r2SCAN+rVV10 gives the (001) surface of BaPtAl (P4/nmm) a surface formation energy of 0.26 J/m2.
r2SCAN+rVV10 gives ThAsS(001) (P4/nmm) a surface formation energy of 0.77 J/m2.
r2SCAN+rVV10 gives PaIn3(100) (Pm-3m) a surface formation energy of 1.34 J/m2.
r2SCAN+rVV10 gives the (110) surface of CeRu2OsB2 (Cmmm) a surface formation energy of 2.67 J/m2.
r2SCAN gives RhBe(100) (Pm-3m) a surface formation energy of 2.43 J/m2.
r2SCAN gives the (001) surface of LaNiGe2 (Cmcm) (no spin) a surface formation energy of 1.12 J/m2.
r2SCAN+rVV10 gives the (101) surface of Ba2Sb (I4/mmm) a surface formation energy of 0.52 J/m2.
r2SCAN predicts that Sr2Pd2Al(011) (Fdd2) has a surface formation energy of 0.83 J/m2.